Simulation summary

At the r²SCAN level, near-interfacial V_O defect with one S atom added, a-HfO₂ on a-SiO₂ (a-HfO₂ side of interface 1, d = 0.3 Å) (remark: one site in one model; a metastable level in HSE06; includes a wider rearrangement of the stack; the same calculation in HSE06 missed its lab check) shows a transition level above valence band of amorphous HfO2 (+2/+1) of 1.40 eV.
At the TASK level, near-interfacial O_i defect in an a-HfO₂/a-Al₂O₃ stack (layer: amorphous HfO₂, distance from interface 2: 4.4 Å, bonded atoms: 1 Hf + 2 O (charge +2), 3 Hf (charge -2)) (remark: one site in one model; the glass itself may hold the carrier; not converged with the cell's size; the same calculation in HSE06 missed its lab check) shows a transition level above valence band of amorphous HfO2 (0/-2) of 0.44 eV.